1. monoclinic CuTa3O8 (space group C2/c, No. 15): HSE06 calculated band gap 2.09 eV
2. orthorhombic Pd4InSb3 (space group Imm2, No. 44), (103)-oriented surface: r2SCAN+rVV10 surface energy per unit area 1.16 J m⁻²